DFT results

harmonic transition-state theory on r2SCAN+rVV10//rev-vdW-DF2 predicts that the reaction Si2H6* → 2 SiH3* on Rh(211) precovered with 1.7 hfac per nm² (1.78 nm² cell, hfac: hexafluoroacetylacetonate) (remark: the same calculation in rev-vdW-DF2 missed its lab check on clean surfaces' barriers; an adsorbed state may be short-lived; only a state on top of the layer, and a chemisorbed one may have been missed; it may split as it lands; the layer has a lower arrangement that the search missed; the layer rearranges into a higher form than its reference, and a lower one may exist; the search may have missed a lower arrangement of the layer; the path may rise further; only an estimate, as no saddle converged; the slab's lower magnetic state isn't used) has a log10 of the forward rate constant in s⁻¹ (200 °C) of 11.3, a log10 of the forward rate constant in s⁻¹ (300 °C) of 11.4 and a log10 of the forward rate constant in s⁻¹ (400 °C) of 11.5.